Calculated properties

DFT (PBE) run on ZnSe, (110)-oriented surface, 10.1 Å thick film finished: mean nearest-neighbour distance = 2.439 Å, slab thickness between the outermost nuclei = 8.418 Å, smallest interatomic separation = 2.411 Å
DFT (PBE) run on rhombohedral ZnSnN2 (No. 160), (11-20)-oriented surface, 5.1 Å thick film finished: mean nearest-neighbour distance = 1.979 Å, slab thickness between the outermost nuclei = 3.529 Å, smallest interatomic separation = 1.935 Å
DFT (PBE) run on CuSn4 (Ccce), (110) surface, 5.6 Å film finished: mean nearest-neighbour distance = 2.717 Å, slab thickness between the outermost nuclei = 4.574 Å, smallest interatomic separation = 2.696 Å
DFT (PBE) run on PbSeO3 (P21/m), (001) surface, 6.4 Å film finished: mean nearest-neighbour distance = 1.877 Å, slab thickness between the outermost nuclei = 4.654 Å, smallest interatomic separation = 1.676 Å
DFT (PBE) run on orthorhombic TiO2 (No. 62), (010)-oriented surface, 3.8 Å thick film finished: mean nearest-neighbour distance = 1.820 Å, slab thickness between the outermost nuclei = 2.352 Å, smallest interatomic separation = 1.815 Å
DFT (PBEsol) run on orthorhombic TiSi (No. 65), (100)-oriented surface, 9.1 Å thick film finished: mean nearest-neighbour distance = 2.622 Å, slab thickness between the outermost nuclei = 7.329 Å, smallest interatomic separation = 2.593 Å
DFT (PBE) run on hexagonal HfWN2 (No. 187), (11-20)-oriented surface, 4.4 Å thick film finished: mean nearest-neighbour distance = 2.103 Å, slab thickness between the outermost nuclei = 2.980 Å, smallest interatomic separation = 2.031 Å
DFT (LDA) run on rhombohedral SnCdTe2 (No. 166), (11-20)-oriented surface, 6.5 Å thick film finished: mean nearest-neighbour distance = 2.882 Å, slab thickness between the outermost nuclei = 4.469 Å, smallest interatomic separation = 2.815 Å